DFT results

ScTaO4 (space group No. 14)
functional: r2SCAN meta-GGA
rigidity modulus: 107 GPa
Young's modulus: 275 GPa
Poisson's ratio: 0.28
mass per unit volume: 6.76 g/cc
K: 211 GPa
universal elastic anisotropy index: 1.6

BaZnOTe (space group No. 186)
functional: r2SCAN+rVV10
rigidity modulus: 24.7 GPa
Young's modulus: 63.6 GPa
Poisson's ratio: 0.29
mass per unit volume: 5.65 g/cc
K: 49.7 GPa
universal elastic anisotropy index: 0.10

CsMnF4·2H2O (space group No. 15)
functional: r2SCAN+U
rigidity modulus: 9.2 GPa
Young's modulus: 24.1 GPa
Poisson's ratio: 0.31
mass per unit volume: 3.22 g/cc
K: 20.2 GPa
universal elastic anisotropy index: 0.88
experiment: density = 3.19 g/cm³ (monoclinic, C2/c, measured density)

Ba3GeO5 (space group No. 130)
functional: r2SCAN meta-GGA
rigidity modulus: 37.9 GPa
Young's modulus: 94.6 GPa
Poisson's ratio: 0.25
mass per unit volume: 5.96 g/cc
K: 60.8 GPa
universal elastic anisotropy index: 0.45
experiment: Ba3GeO5 (tetragonal): density = 5.79 g/cm³

YRu2GaC (space group No. 63)
functional: r2SCAN meta-GGA
rigidity modulus: 55.9 GPa
Young's modulus: 151 GPa
Poisson's ratio: 0.35
mass per unit volume: 7.92 g/cc
K: 168 GPa
universal elastic anisotropy index: 0.48

VMnRu4Si2 (space group No. 166)
functional: r2SCAN meta-GGA
rigidity modulus: 127 GPa
Young's modulus: 327 GPa
Poisson's ratio: 0.29
mass per unit volume: 9.17 g/cc
K: 262 GPa
universal elastic anisotropy index: 0.00

CoRuO4 (space group No. 14)
functional: r2SCAN+U
rigidity modulus: 99.2 GPa
Young's modulus: 258 GPa
Poisson's ratio: 0.30
mass per unit volume: 6.04 g/cc
K: 211 GPa
universal elastic anisotropy index: 1.6

SrBiO3 (space group No. 12)
functional: r2SCAN meta-GGA
rigidity modulus: 49.4 GPa
Young's modulus: 130 GPa
Poisson's ratio: 0.32
mass per unit volume: 7.33 g/cc
K: 120 GPa
universal elastic anisotropy index: 0.66

CaHfF6 (space group Fm-3m)
functional: r2SCAN meta-GGA
rigidity modulus: 24.7 GPa
Young's modulus: 65.5 GPa
Poisson's ratio: 0.32
mass per unit volume: 3.59 g/cc
K: 62.1 GPa
universal elastic anisotropy index: 8.2

LaAu4ZnAl2 (space group No. 166)
functional: r2SCAN meta-GGA
rigidity modulus: 35.2 GPa
Young's modulus: 95.1 GPa
Poisson's ratio: 0.35
mass per unit volume: 11.3 g/cc
K: 105 GPa
universal elastic anisotropy index: 0.99

C12H8CuN2O4 (space group Cc)
functional: r2SCAN+rVV10
rigidity modulus: 9.0 GPa
Young's modulus: 23.7 GPa
Poisson's ratio: 0.32
mass per unit volume: 1.56 g/cc
K: 9.7 GPa
universal elastic anisotropy index: 10

CuPtAsS2 (space group No. 36)
functional: r2SCAN meta-GGA
rigidity modulus: 52.6 GPa
Young's modulus: 138 GPa
Poisson's ratio: 0.31
mass per unit volume: 7.55 g/cc
K: 119 GPa
universal elastic anisotropy index: 0.46
experiment: CuPtAsS2 (daomanite, Ama2): density = 7.57 g/cm³

ZrAgAu (space group No. 11)
functional: r2SCAN meta-GGA
rigidity modulus: 33.2 GPa
Young's modulus: 92.1 GPa
Poisson's ratio: 0.39
mass per unit volume: 11.7 g/cc
K: 135 GPa
universal elastic anisotropy index: 11

SrMgPtGe2 (space group I-4m2)
functional: r2SCAN meta-GGA
rigidity modulus: 48.3 GPa
Young's modulus: 120 GPa
Poisson's ratio: 0.25
mass per unit volume: 7.33 g/cc
K: 78.8 GPa
universal elastic anisotropy index: 0.11

VNi3Rh (space group No. 8)
functional: r2SCAN meta-GGA
rigidity modulus: 96.0 GPa
Young's modulus: 253 GPa
Poisson's ratio: 0.32
mass per unit volume: 9.43 g/cc
K: 233 GPa
universal elastic anisotropy index: 1.0

ScZr4Ru (space group No. 12)
functional: r2SCAN meta-GGA
rigidity modulus: 49.9 GPa
Young's modulus: 129 GPa
Poisson's ratio: 0.29
mass per unit volume: 6.68 g/cc
K: 101 GPa
universal elastic anisotropy index: 0.29

Ca5Al (space group No. 12)
functional: r2SCAN meta-GGA
rigidity modulus: 12.8 GPa
Young's modulus: 31.7 GPa
Poisson's ratio: 0.24
mass per unit volume: 1.70 g/cc
K: 20.1 GPa
universal elastic anisotropy index: 2.0

TaFe4 (space group I4/m)
functional: r2SCAN meta-GGA
rigidity modulus: 66.1 GPa
Young's modulus: 177 GPa
Poisson's ratio: 0.34
mass per unit volume: 10.5 g/cc
K: 181 GPa
universal elastic anisotropy index: 0.23

NiCo5O12 (space group No. 2)
functional: r2SCAN+U+rVV10
rigidity modulus: 46.3 GPa
Young's modulus: 117 GPa
Poisson's ratio: 0.26
mass per unit volume: 5.12 g/cc
K: 46.2 GPa
universal elastic anisotropy index: 11

RhAsP (space group No. 14)
functional: r2SCAN meta-GGA
rigidity modulus: 105 GPa
Young's modulus: 260 GPa
Poisson's ratio: 0.23
mass per unit volume: 7.09 g/cc
K: 162 GPa
universal elastic anisotropy index: 0.51

Sr3VSi2O8 (space group P-3m1)
functional: r2SCAN+U
rigidity modulus: 65.5 GPa
Young's modulus: 164 GPa
Poisson's ratio: 0.25
mass per unit volume: 4.57 g/cc
K: 109 GPa
universal elastic anisotropy index: 0.52

ScCoSi (space group No. 62)
functional: r2SCAN meta-GGA
rigidity modulus: 89.4 GPa
Young's modulus: 217 GPa
Poisson's ratio: 0.21
mass per unit volume: 5.04 g/cc
K: 126 GPa
universal elastic anisotropy index: 0.49

CrRhZnGa (space group No. 216)
functional: r2SCAN meta-GGA
rigidity modulus: 69.4 GPa
Young's modulus: 181 GPa
Poisson's ratio: 0.31
mass per unit volume: 8.79 g/cc
K: 156 GPa
universal elastic anisotropy index: 2.5

Y3AgGa12 (space group No. 123)
functional: r2SCAN meta-GGA
rigidity modulus: 31.2 GPa
Young's modulus: 81.6 GPa
Poisson's ratio: 0.31
mass per unit volume: 6.68 g/cc
K: 70.5 GPa
universal elastic anisotropy index: 0.19

Cu2MnGaS4 (space group No. 121)
functional: r2SCAN meta-GGA
rigidity modulus: 24.3 GPa
Young's modulus: 66.1 GPa
Poisson's ratio: 0.36
mass per unit volume: 4.18 g/cc
K: 77.7 GPa
universal elastic anisotropy index: 1.0

FeCoAl2 (space group No. 123)
functional: r2SCAN meta-GGA
rigidity modulus: 107 GPa
Young's modulus: 250 GPa
Poisson's ratio: 0.17
mass per unit volume: 5.95 g/cc
K: 126 GPa
universal elastic anisotropy index: 0.56

Sr2RhIr (space group No. 38)
functional: r2SCAN meta-GGA
rigidity modulus: 24.0 GPa
Young's modulus: 63.3 GPa
Poisson's ratio: 0.32
mass per unit volume: 7.05 g/cc
K: 54.2 GPa
universal elastic anisotropy index: 1.2

SrBiMn2O6 (space group No. 8)
functional: r2SCAN+U
rigidity modulus: 74.9 GPa
Young's modulus: 191 GPa
Poisson's ratio: 0.28
mass per unit volume: 7.12 g/cc
K: 141 GPa
universal elastic anisotropy index: 0.32

Ba2MgTaO6 (space group No. 225)
functional: r2SCAN meta-GGA
rigidity modulus: 67.6 GPa
Young's modulus: 172 GPa
Poisson's ratio: 0.27
mass per unit volume: 6.94 g/cc
K: 127 GPa
universal elastic anisotropy index: 0.06

La2RhIrGa (space group P4/nmm)
functional: r2SCAN meta-GGA
rigidity modulus: 32.3 GPa
Young's modulus: 85.3 GPa
Poisson's ratio: 0.32
mass per unit volume: 8.80 g/cc
K: 79.3 GPa
universal elastic anisotropy index: 0.36

Bi4Te3S3 (space group No. 160)
functional: r2SCAN+rVV10
rigidity modulus: 19.7 GPa
Young's modulus: 49.1 GPa
Poisson's ratio: 0.25
mass per unit volume: 7.20 g/cc
K: 29.3 GPa
universal elastic anisotropy index: 1.7

C8H8N18O8 (space group No. 2)
functional: r2SCAN+rVV10
rigidity modulus: 7.5 GPa
Young's modulus: 20.0 GPa
Poisson's ratio: 0.33
mass per unit volume: 1.95 g/cc
K: 17.5 GPa
universal elastic anisotropy index: 15